compound; system; theory; shortest Si-Ni distance (adsorbate Si, surface Ni) [Å]; minimum Si-Si bond length between adsorbate and surface [Å]; shortest H-Ni distance (adsorbate H, surface Ni) [Å]; shortest I-Ni distance (adsorbate I, surface Ni) [Å]; Si–H bond length in the adsorbate [Å]; Si–I bond length in the adsorbate [Å]
SiH2I* on NiSi2(111) (Si-terminated) with 15.6 Ni per nm² pre-adsorbed; periodic surface cell of 1.15 square nanometres; rev-vdW-DF2; 2.31; 2.92; 1.68; 2.59; 1.62; 2.60